formula	symmetry	theory	result
orthorhombic Au5La2Pd5	#47	DFT-r2SCAN	mean Bader effective charge QB of La 1.75 e; mean Bader effective charge QB of Pd -0.29 e; mean Bader effective charge QB of Au -0.41 e
trigonal AgF6GaZn	#163	r2SCAN+SOC	r2SCAN+SOC band gap 2.45 eV
trigonal AlCuF6Na	#163	DFT-r2SCAN	volume magnetization μ0M 0.11 T
orthorhombic CrMg2Rh3	#65	DFT-r2SCAN	bulk modulus B0 147 GPa